r²SCAN run on Ru2ZnAl3 in Cmmm, on the lattice of Ru2AuAl3 finished: nearest-neighbor distance averaged over all atoms = 2.579 Å, average distance from the Zn site to its 14 nearest neighbors = 2.810 Å